Calculated properties

crystal & case & method & remark & total energy referenced to the corresponding polar-phase capacitor [meV per formula unit] & areal interface-plus-field energy relative to the polar capacitor [J/m2] \\
\hline
short-circuited metal/insulator/metal stack of monoclinic P21/c HfO$_{2}$(001) with Ta-terminated TaN(111) contacts on both sides & 8 cation planes thick, clamped to the polar phase's lattice, twofold axis a along the polar phase's long axis, rock-salt TaN strained to fit the film, abrupt single-domain model & PBEsol on r2SCAN+rVV10 geometries & not checked against measurements; an electrode reconstructed in the reference capacitor & -17 & 0.35 \\